Simulation summary

Compound & Symmetry & Method & Remark & Mixing energy relative to Al$_{6}$N$_{5}$P and Ga$_{6}$N$_{5}$P in the R3 structure [meV/atom] \\
\hline
Al5GaN5P & R3 & PBEsol+D3 & doubtful: it includes the strain energy of another functional's geometry & -10.76 \\